r2SCAN gives one impact of a neutral 15 eV Ar atom on clean Si0.5Ge0.5(100)-p(2×2) surface with buckled dimers (perpendicular impact, aimed 0.80 Å laterally from a surface Ge at the very top and 1.81 Å from a deeper Ge 1.5 Å beneath the top, 0 K slab, at the instant of greatest force on the projectile) (remark: not checked against measurements; one trajectory, not a mean) a potential energy change ΔE_pot from the resting slab and far-off projectile of 7.33 eV.

r2SCAN predicts that one impact of a neutral 5 eV O atom on rearranged form of amorphous SiO2 with F (incident along the normal, aimed at a point 0.1 Å from the highest Si atom, on a line that passes 0.89 Å from F 0.8 Å above the top and 0.10 Å from Si 0.4 Å below the top, slab at 0 K, at the moment of the greatest force on the projectile) (remark: not checked against measurements; one trajectory, not a mean; a learned potential made the glass) has a potential energy change ΔE_pot from the resting slab and far-off projectile of 1.76 eV.

PBEsol on r2SCAN geometries predicts that one impact of a neutral 75 eV Ar atom on Si(100)-(2×1), with one F on each dimer atom (incident along the normal, aimed at a point 0.1 Å from the middle of the widest gap between the top atoms, on a line that passes 1.89 Å from Si 1.2 Å below the top and 0.15 Å from Si 2.5 Å below the top, slab at 0 K, at the moment of the greatest force on the projectile) (remark: not checked against measurements; one trajectory, not a mean) has a potential energy change ΔE_pot from the resting slab and far-off projectile of 33.91 eV.

r2SCAN predicts that one impact of a neutral 50 eV Ar atom on freestanding 1LG (θ = 0°, trajectory passing 0.76 Å from one outermost C and 0.86 Å from a second outermost C, substrate at 0 K, snapshot at the projectile's peak force) (remark: not checked against measurements; one trajectory, not a mean) has a potential energy change ΔE_pot from the resting slab and far-off projectile of 22.36 eV.

r2SCAN+rVV10 on r2SCAN geometries predicts that one impact of a neutral 50 eV Ar atom on unsupported monolayer h-BN (incident at 75° from the normal, on a line that passes 1.94 Å from N at the top and 1.56 Å from B at the top, slab at 0 K, at the moment of the greatest force on the projectile) (remark: not checked against measurements; one trajectory, not a mean) has a potential energy change ΔE_pot from the resting slab and far-off projectile of 2.94 eV.

RPBE on r2SCAN geometries predicts that one impact of a neutral 50 eV Ar atom on pristine (100) facet of TiN (incident along the normal, aimed at a point 0.1 Å from the highest Ti atom, on a line that passes 0.10 Å from Ti 0.2 Å below the top and 0.10 Å from N 2.2 Å below the top, slab at 0 K, at the moment of the greatest force on the projectile) (remark: not checked against measurements; one trajectory, not a mean) has a potential energy change ΔE_pot from the resting slab and far-off projectile of 30.84 eV.

PBEsol on r2SCAN geometries predicts that one impact of a neutral 50 eV Ar atom on bare α-Al2O3(0001) (incident along the normal, aimed at a point 0.1 Å from the highest Al atom, on a line that passes 0.10 Å from Al at the top and 1.61 Å from O 0.1 Å below the top, slab at 0 K, at the moment of the greatest force on the projectile) (remark: not checked against measurements; one trajectory, not a mean) has a potential energy change ΔE_pot from the resting slab and far-off projectile of 23.23 eV.

PBEsol on r2SCAN geometries predicts that one impact of a neutral 25 eV Ar atom on unpassivated a-InGaZnO4 (impinging along the normal, 0.1 Å off the middle of the widest gap between top atoms, lateral distances 1.13 Å to O sitting 1.8 Å below the top and 1.83 Å to Zn sitting 2.4 Å below the top, 0 K slab, when the force on the projectile peaks) (remark: not checked against measurements; one trajectory, not a mean; a learned potential made the glass) has a potential energy change ΔE_pot from the resting slab and far-off projectile of 12.87 eV.